DFT results

compound & symmetry & system & method & remark & result \\
\hline
CdZn4S4Se & R3m & +1.5% biaxial strain in the (0001) plane & PET-MAD-S 1.6 (machine-learned potential) & - & strain-induced change in total energy 3.819 meV atom⁻¹; mean biaxial stress (tension positive) 1.869 GPa \\
CdZn3O4 & P3m1 & +4.5% uniaxial strain along [0001], other dimensions held & PET-OMAD-S+D3(BJ) (machine-learned potential) & - & strain-induced change in total energy 17.23 meV atom⁻¹; uniaxial stress σ (positive in tension) 9.652 GPa \\
LiBeAs & P4/nmm, #129 & uniaxial strain ∥ [100]: +1% & PET-OMat-S (machine-learned potential) & - & strain-induced change in total energy 0.654 meV atom⁻¹; uniaxial stress σ (positive in tension) 1.453 GPa \\
LaOBiS$_{2}$ & - & isolated sheet, in-plane strain: +1.6%, biaxial & PBE & - & strain-induced change in total energy 5.068 meV atom⁻¹; average in-plane stress (tensile positive) 3.216 N/m \\
TiMo & Cmmm, #65 & ε$_{biax}$ = -0.5% in the (001) plane & PET-OMat-S (machine-learned potential) & - & strain-induced change in total energy 0.457 meV atom⁻¹; mean biaxial stress (tension positive) -0.934 GPa \\
In$_{6}$PAs$_{3}$Sb$_{2}$ & P3m1, #156 & ε$_{biax}$ = -2.4% in the (0001) plane & PET-MAD-S 1.6 (machine-learned potential) & - & strain-induced change in total energy 11.11 meV atom⁻¹; mean biaxial stress (tension positive) -2.554 GPa \\
YBa2Cu3O7 & Pmmm & +3% uniaxial strain along [100], other dimensions held & MACE-MPA-0 (machine-learned potential) & - & strain-induced change in total energy 7.682 meV atom⁻¹; uniaxial stress σ (positive in tension) 5.778 GPa \\
SnSi$_{2}$O$_{6}$ & C2, #5 & ε$_{biax}$ = -0.75% in the (001) plane & PBEsol & - & strain-induced change in total energy 0.521 meV atom⁻¹; mean biaxial stress (tension positive) -0.449 GPa \\
8H-ZnS & - & ε$_{biax}$ = -1.5% in the (0001) plane & PBEsol & - & strain-induced change in total energy 4.692 meV atom⁻¹; mean biaxial stress (tension positive) -2.479 GPa \\
CdHgSSe & Pmm2 & +3.6% biaxial strain in the (001) plane & PBE & - & strain-induced change in total energy 8.358 meV atom⁻¹; mean biaxial stress (tension positive) 1.352 GPa \\
Ga$_{6}$PAs$_{5}$ & P3m1, #156 & ε$_{biax}$ = -1.2% in the (10$\bar{1}$0) plane & GFN1-xTB (tight binding) & - & strain-induced change in total energy 2.558 meV atom⁻¹; mean biaxial stress (tension positive) -1.479 GPa \\
ordered Ge$_{0.25}$Si$_{0.75}$O$_{2}$ & C2/m, #12 & ε$_{biax}$ = +2.4% in the (001) plane & PBEsol & doubtful & strain-induced change in total energy 15.02 meV atom⁻¹ \\
AuNiPdSn & P3m1, #156 & ε$_{biax}$ = -3% in the (11$\bar{2}$0) plane & PBE & - & strain-induced change in total energy 11.06 meV atom⁻¹; mean biaxial stress (tension positive) -3.224 GPa \\
hexagonal RbMgF$_{3}$ & - & ε$_{biax}$ = -1.2% in the (0001) plane & PET-OMat-S (machine-learned potential) & - & strain-induced change in total energy 1.599 meV atom⁻¹; mean biaxial stress (tension positive) -1.465 GPa \\
Zn3SSeTe & P3m1 & -1% biaxial strain in the (0001) plane & PBEsol & - & strain-induced change in total energy 1.998 meV atom⁻¹; mean biaxial stress (tension positive) -1.266 GPa \\
ordered Ga$_{0.5}$Al$_{0.5}$P$_{0.75}$As$_{0.25}$ & Pm, #6 & under biaxial strain of +3.6% in the (100) plane, other dimensions fixed & GFN1-xTB (tight binding) & - & strain-induced change in total energy 26.65 meV atom⁻¹; mean biaxial stress (tension positive) 4.949 GPa \\
trigonal gallium vanadium carbide (GaVC2) & P3m1 & +1% biaxial strain parallel to (0001) & PBEsol & - & strain-induced change in total energy 1.938 meV atom⁻¹; mean biaxial stress (tension positive) 2.759 GPa \\
stannite Cu$_{2}$ZnGeTe$_{4}$ & - & ε$_{biax}$ = +1% in the (001) plane & PBEsol & - & strain-induced change in total energy 1.046 meV atom⁻¹; mean biaxial stress (tension positive) 0.656 GPa \\
SbNbO$_{4}$ & Pna2$_{1}$, #33 & under biaxial strain of +1% in the (001) plane, other dimensions fixed & MACE-MPA-0 (machine-learned potential) & doubtful & strain-induced change in total energy 1.274 meV atom⁻¹; mean biaxial stress (tension positive) 1.516 GPa \\
orthorhombic Sr$_{2}$Si & - & ε$_{biax}$ = +0.75% in the (010) plane & PBE & - & strain-induced change in total energy 0.355 meV atom⁻¹; mean biaxial stress (tension positive) 0.385 GPa \\
CoNi$_{4}$Si$_{10}$ & R$\bar{3}$m, #166 & [0001] axis strained by +1.5%, remaining dimensions unchanged & GFN1-xTB (tight binding) & - & strain-induced change in total energy 1.482 meV atom⁻¹; uniaxial stress σ (positive in tension) 1.770 GPa \\
ordered CdSe$_{0.5}$Te$_{0.5}$ & P3m1, #156 & ε$_{biax}$ = +3% in the (0001) plane & PET-OMat-S (machine-learned potential) & - & strain-induced change in total energy 12.09 meV atom⁻¹; mean biaxial stress (tension positive) 1.904 GPa \\
cubic BaTiO3 & Pm-3m & +3.38% shear strain between [001] and [110] & PET-MAD-S 1.6 (machine-learned potential) & - & strain-induced change in total energy 5.789 meV atom⁻¹; shear stress component 4.280 GPa \\
SnSiGe & Cm, #8 & ε$_{biax}$ = +0.8% in the (100) plane & GFN1-xTB (tight binding) & - & strain-induced change in total energy 1.289 meV atom⁻¹; mean biaxial stress (tension positive) 0.980 GPa \\
GeSi$_{2}$O$_{6}$ & C2, #5 & uniaxial strain ∥ [001]: +0.8% & PBEsol & - & strain-induced change in total energy 0.186 meV atom⁻¹; uniaxial stress σ (positive in tension) 0.742 GPa \\
Ba$_{2}$NbSnO$_{6}$ & P4/mmm, #123 & ε$_{biax}$ = -0.75% in the (001) plane & MACE-MPA-0 (machine-learned potential) & - & strain-induced change in total energy 1.339 meV atom⁻¹; mean biaxial stress (tension positive) -1.969 GPa \\
naquite (FeSi) & - & ε$_{biax}$ = +1% in the (111) plane & PBEsol & - & strain-induced change in total energy 3.223 meV atom⁻¹; mean biaxial stress (tension positive) 4.876 GPa \\
rutile (TiO$_{2}$) & - & under biaxial strain of +2.4% in the (100) plane, other dimensions fixed & PBE & - & strain-induced change in total energy 18.78 meV atom⁻¹; mean biaxial stress (tension positive) 11.14 GPa \\
ScInN2 & P4/mmm & -0.75% uniaxial strain along [001] & PBEsol & - & strain-induced change in total energy 0.556 meV atom⁻¹; uniaxial stress σ (positive in tension) -1.867 GPa \\
PbZnTe2 & - & sheet, +0.5% biaxial strain in its plane & revPBE+D3(BJ) & - & strain-induced change in total energy 0.361 meV atom⁻¹; average in-plane stress (tensile positive) 0.306 N/m \\
MnFe$_{2}$Co$_{2}$Ni$_{7}$ & Amm2, #38 & ε$_{biax}$ = -3.6% in the (001) plane & MEAM (force field) & - & strain-induced change in total energy 32.52 meV atom⁻¹; mean biaxial stress (tension positive) -13.17 GPa \\
KLaNbRuO$_{6}$ & F$\bar{4}$3m, #216 & uniaxial strain ∥ [111]: -3% & PBEsol & - & strain-induced change in total energy 5.912 meV atom⁻¹; uniaxial stress σ (positive in tension) -5.046 GPa \\